Calculated properties

With r2SCAN meta-GGA, we obtain for a (0 1 1) slab of triclinic CLiNaO3 in P1, no. 1 (top layer Na, then Na and O, from the bulk band edges) an electron affinity (EA) of -0.45 eV. Calculations on a (-1 1 2) slab of triclinic Nb3O24Y11 in P1, no. 1 (top layer O, then 3 O, from the bulk band edges) with r2SCAN meta-GGA yield an electron affinity (EA) of 2.73 eV. Calculations on a (1 0 0) slab of cubic Ca6NbO8 in Fm-3m, no. 225 (top layer O, then Ca4O2, from the bulk band edges) with r2SCAN meta-GGA yield an electron affinity (EA) of 2.01 eV. Calculations on the (210) surface of MgCd7Te8 in F-43m (ending in half a plane of Te over 4 Cd, from the bulk band edges) with r²SCAN+rVV10 yield an electron affinity (EA) of 4.58 eV. Calculations on a (1 1 0) slab of orthorhombic CrCuS4Zr in Imma, no. 74 (top layer a half layer of Cu, then S, from the bulk band edges) with r2SCAN meta-GGA yield an electron affinity (EA) of 5.08 eV. With r²SCAN+rVV10, we obtain for a (1 1 0) slab of tetragonal AgHg2InS4 in I-42m, no. 121 (top layer Hg2S2, then AgInS2, from the bulk band edges) an electron affinity (EA) of 5.72 eV. Calculations on the (10-11) surface of CaAl2Si2-type BaCd2As2 in P-3m1 (ending in Cd over As, from the bulk band edges) with r²SCAN+rVV10 yield an electron affinity (EA) of 3.07 eV. Calculations on a (0 1 0) slab of triclinic AlCu2InS3Se in P1, no. 1 (top layer Cu, then S, from the bulk band edges) with r2SCAN meta-GGA yield an electron affinity (EA) of 4.32 eV. With r²SCAN+U, we obtain for a (10-11) slab of trigonal BaF6MnZn in P312, no. 149 (top layer F, then F and Zn, from the bulk band edges) an electron affinity (EA) of 2.44 eV. With r2SCAN meta-GGA, we obtain for a (1 0 0) slab of orthorhombic Ba2N5NbW in Cmc21, no. 36 (top layer Ba2N5NbW, then Ba2N5NbW, from the bulk band edges) an electron affinity (EA) of 2.00 eV. Calculations on a (1 0 0) slab of defect chalcopyrite Ga2S4Zn (top layer a half layer of S, then ZnGa2, from the bulk band edges) with r2SCAN meta-GGA yield an electron affinity (EA) of 4.45 eV. Calculations on the (101) surface of Gd2NiO4 in I4/mmm (ending in NiO over O, from the bulk band edges) with HSE06 hybrid DFT yield an electron affinity (EA) of 1.91 eV. Calculations on the (001) surface of InGaN2 in I-42d (ending in half a plane of N over InGa, from the bulk band edges) with HSE06 hybrid DFT yield an electron affinity (EA) of 5.03 eV. Calculations on a (1 0 0) slab of lambda-BNdO3 (top layer BO3, then Nd, from the bulk band edges) with r2SCAN meta-GGA (remark: 4f levels left out) yield an electron affinity (EA) of 1.12 eV. With HSE06 hybrid DFT, we obtain for a (0 0 1) slab of monoclinic Bi2LaS6Sr in P21/c, no. 14 (top layer Bi (out of BiS), then S, S (out of BiS) and Sr, from the bulk band edges) an electron affinity (EA) of 2.91 eV. Calculations on a (3 1 -1) slab of monoclinic IrO6PtSr2 in C2/m, no. 12 (top layer O, then O, O and Sr, from the bulk band edges) with r2SCAN meta-GGA yield an electron affinity (EA) of 4.44 eV. Calculations on a (11-23) slab of O3SiZn ilmenite (top layer Zn, then 2 O, from the bulk band edges) with r2SCAN meta-GGA yield an electron affinity (EA) of 2.22 eV. Calculations on a (2 1 0) slab of tetragonal Ba2Bi2OSr2 in I4/mmm, no. 139 (top layer Ba2Bi2OSr2, then Ba2Bi2OSr2, from the bulk band edges) with HSE06 hybrid DFT yield an electron affinity (EA) of 2.30 eV. Calculations on the (001) surface of orthorhombic LaInO3 in Pnma (ending in 2 O over O, from the bulk band edges) with HSE06 hybrid DFT yield an electron affinity (EA) of 2.05 eV. With HSE06 hybrid DFT, we obtain for a (1 0 1) slab of monoclinic CsDyMo2O8 in P2/c, no. 13 (top layer O, then O and 2 O, from the bulk band edges) (remark: 4f levels left out) an electron affinity (EA) of 3.58 eV. Calculations on the (001) surface of Na4UO5 in I4/m (ending in Na4UO5 over Na4UO5, from the bulk band edges) with HSE06 hybrid DFT yield an electron affinity (EA) of 0.97 eV. Calculations on the (11-20) surface of GaAlAsP in R3m (ending in GaAlAsP over GaAlAsP, from the bulk band edges) with r2SCAN meta-GGA yield an electron affinity (EA) of 3.82 eV. Calculations on a (0 1 0) slab of triclinic GeLi2O4Rb2 in P-1, no. 2 (top layer Li, then Rb, O and O, from the bulk band edges) with HSE06 hybrid DFT yield an electron affinity (EA) of -1.49 eV. With r²SCAN+rVV10, we obtain for a (1 1 0) slab of orthorhombic Ag2GeSSe2 in Cmc21, no. 36 (top layer SeS, then Ge, from the bulk band edges) an electron affinity (EA) of 5.10 eV. Calculations on a (0 0 1) slab of triclinic KZn(HPO4)(H2PO4)·H2O in P-1, no. 2 (top layer H, then H2O2, from the bulk band edges) with r2SCAN meta-GGA yield an electron affinity (EA) of 2.00 eV. With HSE06 hybrid DFT, we obtain for a (0 1 -1) slab of triclinic C14H18Cu2N2O14 in P-1, no. 2 (top layer H (out of HO), then HO, 2 H, 2 H, O (out of HO) and H, from the bulk band edges) an electron affinity (EA) of 3.39 eV. Calculations on a (10-10) slab of hexagonal FeInO3 in P63/mmc, no. 194 (top layer FeO2, then In2O2, from the bulk band edges) with HSE06 hybrid DFT yield an electron affinity (EA) of 3.43 eV. With HSE06 hybrid DFT, we obtain for a (1 0 -1) slab of monoclinic F7PaRb2 in C2/c, no. 15 (top layer F, then Rb, from the bulk band edges) an electron affinity (EA) of 2.73 eV. With HSE06 hybrid DFT, we obtain for a (11-20) slab of rhombohedral B6Ba7O18Sn in R-3, no. 148 (top layer a half layer of Ba2O2, then Ba, from the bulk band edges) an electron affinity (EA) of -0.87 eV. Calculations on a (0 1 0) slab of orthorhombic Al2As6Sr5 in Pbam, no. 55 (top layer a half layer of Sr, then Sr and As, from the bulk band edges) with r²SCAN+rVV10 yield an electron affinity (EA) of 2.02 eV. Calculations on a (1 1 0) slab of cubic K2N6NiO12Pb in Fm-3, no. 202 (top layer O, then 2 O, 2 N, O and 2 O, from the bulk band edges) with HSE06 hybrid DFT yield an electron affinity (EA) of 4.36 eV. With HSE06 hybrid DFT, we obtain for a (0 1 0) slab of monoclinic GaLa2N3 in C2/c, no. 15 (top layer a half layer of Ga4N2, then La2N3, from the bulk band edges) an electron affinity (EA) of 1.63 eV.